DFT results

| crystal | symmetry | system | method | remark | electron affinity [eV] |
|---|---|---|---|---|---|
| ScInCrF6(100) surface | C2, #5 | 8.7 Å thick | HSE06 | - | 2.4 |
| ordered Rb0.5Li0.5Cl(100) surface | P4/nmm, #129 | 4.7 Å thick | r2SCAN+rVV10 | - | 1.1 |
| CuAlF6 | R-3 | (11-20) surface, 4.8 Å film | SOGGA | - | 9.0 |
| K2PbSnAs2 | P3m1 | (11-20) surface, 10.5 Å film | rev-vdW-DF2 | - | 3.1 |
| Cd3Zn2Se2Te3 | Imm2 | (100) surface, 6.5 Å film | HSE12s | - | 3.6 |
| HfGeO4(001) surface | P2_12_12, #18 | 11.0 Å thick | LDA | - | 2.8 |
| YLuS3(110) surface | Cmcm, #63 | 7.1 Å thick | HSE06 | - | 3.7 |
| BeCN2(110) surface | I-42d, #122 | 13.6 Å thick | HSE06 | - | 1.7 |
| InGa4N2As3 | R3m | (11-20) surface, 7.4 Å film | N12 | - | 3.6 |
| GaAlP2 | R-3m | (11-20) surface, 3.8 Å film | HSE06 | - | 4.2 |
| In2Te3(10-11) surface | R-3c, #167 | 9.2 Å thick | HSE06 | - | 4.8 |
| Li2PdBr6 | P-31m, #162 | freestanding sheet, 4L | vdW-DF2 | - | 6.5 |
| ordered Cd0.25Zn0.75O(100) surface | I-42m, #121 | 11.7 Å thick | PBEsol | - | 6.1 |
| Cd2HgO3(10-10) surface | R-3m, #166 | 5.9 Å thick | HSE06 | - | 4.6 |
| Hg2ZnSTe2(11-20) surface | P3m1, #156 | 4.4 Å thick | r2SCAN | - | 3.7 |
| ordered Mg0.5Cd0.5Se(010) surface | Cm, #8 | 4.3 Å thick | HSE06 | - | 3.3 |
| HgI2 | I4_1/amd, #141 | freestanding sheet, 1 ML | rVV10 | - | 4.7 |
| CdHgS2 | R-3m | (10-10) surface, 5.9 Å film | HSE06 | - | 3.9 |
| In3NSb2(100) surface | I-4m2, #119 | 6.3 Å thick | r2SCAN+D3(BJ)-ATM | - | 4.4 |
| InGa2BAs4(010) surface | Cm, #8 | 3.9 Å thick | LDA | - | 4.0 |
| MgTiO3 | P-1 | (001) surface, 10.1 Å film | r2SCAN+D3(BJ) | - | 3.4 |
| B3PAsSb(010) surface | Cm, #8 | 6.8 Å thick | HSE06 | - | 4.5 |
| Cd2ZnSe3(010) surface | Imm2, #44 | 18.9 Å thick | HSE06 | - | 4.2 |
| Pb4CdS5(100) surface | Immm, #71 | 4.1 Å thick | vdW-DF2 | doubtful: the cells may differ in a second way, such as a distortion that only some of them made, so their differences needn't come from the stated change | 3.7 |